{"compound": "Cu3Au3Si (copper gold silicide)", "space_group": "R-3m, no. 166", "method": "r2SCAN", "enthalpy of formation [eV/atom]": 0.05}
{"compound": "K2Ni3O6(O2)", "space_group": "P-1", "method": "r2SCAN+U", "theoretical density [g/cc]": 3.38, "electronic DOS g(E_F) [per eV per atom]": 0.16}
{"compound": "Rb(HF)F·H2O", "space_group": "P2_1, no. 4", "method": "r2SCAN+rVV10", "calculated minimum direct band gap [eV]": 6.27}
{"compound": "Li3AgI4", "space_group": "Pmn21", "method": "r2SCAN+rVV10", "mean atomic volume [A^3/atom]": 32.6}